Compound & Space group & System & Method & Remark & Result & measured \\
\hline
Sn3Pt2S10 & C2/m & - & GW (G0W0 from r2SCAN) & - & calculated largest energy gap near the Fermi level 2.258 eV; calculated ε(lowest unoccupied) − ε(highest occupied) 2.258 eV & - \\
SnTeS$_4$ & C2/m & 2D slab, number of layers: 1 & HSE06+D3 & - & calculated E$_g$ 1.4 eV & - \\
La$_2$Cu$_2$GeSn(11-20) surface & P-6m2 & 4.4 Å thick film & HSE06 & doubtful & EA 3.3 eV & - \\
TaMn$_2$Si(110) surface & Fm-3m & 4.1 Å thick film & HISS & - & magnetic moment per atom 1.3 μB/atom & - \\
MnRh$_6$SiAs$_3$ & P-6m2 & neutral Rh vacancy (VRh) (4-fold site), 33-atom simulation cell & r²SCAN & - & DOS within ~0.4 eV of E$_F$ 0.444 states/eV per atom; spin polarization ratio near the Fermi energy -5.64 %; net magnetic moment of the simulation cell (spin only) 13.61 μB; largest local magnetic moment (spin contribution) 4.495 μB & - \\
NiAs-type barium oxide(11-20) surface & - & 7.5 Å thick film & r²SCAN & doubtful: a label or description may not fit the structure that was computed & calculated E$_g$ 1.4 eV & bulk BaO (Fm-3m): band gap 3.8 eV \\
La$_2$AgCu$_3$Al$_4$ & P-4m2 & - & HISS & - & DOS within ~0.4 eV of E$_F$ 0.506 states/eV per atom & - \\
MoZn$_3$(0001) surface & P6$_3$/mmc & 11.1 Å thick film & HSE06 & doubtful: it includes the strain energy of another functional's geometry & γ$_{surf}$ 1.9 J/m^2 & - \\
ZrTi7C4 & Pm & neutral C vacancy (site 3 of 3), 36-atom cell, from the pure elements & LDA & doubtful: it includes the strain energy of another functional's geometry & energy of formation 3.3 eV & - \\
TaNb14Mo & P4/mmm & neutral Nb vacancy (site 2 of 5), 32-atom cell, from the pure elements & r2SCAN+SOC & - & energy of formation 2.5 eV & - \\
Sr2AgO2Br & R-3m & (11-20) surface, 6.0 Å film & r2SCAN+D3(BJ) & - & γ$_{surf}$ 0.8 J/m^2 & - \\
Mg$_4$TiSiO$_8$ & C2/m & neutral O vacancy (VO) (next to 3 Mg and 1 Ti), 28-site supercell, all Δμ = 0 relative to the elemental phases & SevenNet-0 (machine-learned potential) & - & energy of formation 6.0 eV & - \\